How well do first-principles methods describe Np2C3 (I-43d)?

Net moment
- calculated, r2SCAN meta-GGA: 0 μB/atom
- measured: 0.32 μB (saturation moment per atom, Pu2C3 type)

Density
- calculated, r2SCAN meta-GGA: 12.14 g/cm³
- measured: 12.785 g/cm³ (X-ray)